Computed values

The removal of one surface atom as H2O(g) on F-containing amorphous SiO2 (restructured, HF uptake of 5.5 molecules nm⁻²) (1.45 nm² supercell) was studied in HSE06//r2SCAN+rVV10 (remark: not checked against measurements; a rebuilt layer, which a real surface needn't reach; an upper bound; one patch of a glass that a learned potential made), where its ΔE_removal at the most favorable site found, with any ligands drawn from the surface equals 0.53 eV.
The removal of one surface atom as HfF4(g) on initially bare monoclinic HfO2 (-111) surface at a HF coverage of 6.9 nm⁻² (1.31 nm² supercell) was studied in r2SCAN+rVV10 (remark: not checked against measurements; a rebuilt layer, which a real surface needn't reach; an upper bound), where its ΔE_removal at the most favorable site found, with any ligands drawn from the surface equals 7.00 eV.
The removal of one surface atom as SiF2(g) on Si(100)-(2×1) passivated with one H per dimer atom (two per dimer) at an adsorbed HF coverage of 5.1 per nm² (1.18 nm² supercell) was studied in r2SCAN+rVV10 (remark: not checked against measurements; a rebuilt layer, which a real surface needn't reach; an upper bound), where its ΔE_removal at the most favorable site found, with any ligands drawn from the surface equals 2.25 eV.
Within r2SCAN+rVV10, the removal of one surface atom as TiF4(g) on TiN(100) slab, initially bare, with F surface coverage of 8.4 atoms per square nanometre (0.71 nm² supercell) (remark: not checked against measurements; an upper bound) is found to have a ΔE_removal at the most favorable site found, with any ligands drawn from the surface of 3.74 eV.
The removal of one surface atom as Al(g) on F adsorbed on clean Al(111), coverage 29.0 nm⁻² (0.83 nm² supercell) was studied in r2SCAN+rVV10 (remark: not checked against measurements; a rebuilt layer, which a real surface needn't reach; an upper bound), where its ΔE_removal at the most favorable site found, with any ligands drawn from the surface equals 6.35 eV.
Within HSE06//r2SCAN+rVV10, the removal of one surface atom as SiF4(g) on Si0.5Ge0.5(100)-(2×1), with one Cl on each dimer atom, after replacing 4.9 Cl per nm² by F (1.23 nm² supercell) (remark: not checked against measurements; a rebuilt layer, which a real surface needn't reach; an upper bound; one random arrangement of the alloy) is found to have a ΔE_removal at the most favorable site found, with any ligands drawn from the surface of 1.36 eV.
The removal of one surface atom as ZnCl2(g) on wurtzite ZnO(10-10) (initially clean) at a coverage of 6.0 HCl/nm² (1.34 nm² supercell) was studied in rev-vdW-DF2//r2SCAN+rVV10 (remark: not checked against measurements; an upper bound), where its ΔE_removal at the most favorable site found, with any ligands drawn from the surface equals 1.89 eV.
The removal of one surface atom as MgF2(g) on fluorinated MgO(111) surface (13.1 bridging F/nm²) after substitution of 3.3 O/nm² with 2 F per O (0.92 nm² supercell) was studied in r2SCAN+rVV10 (remark: not checked against measurements; a rebuilt layer, which a real surface needn't reach; an upper bound), where its ΔE_removal at the most favorable site found, with any ligands drawn from the surface equals 4.54 eV.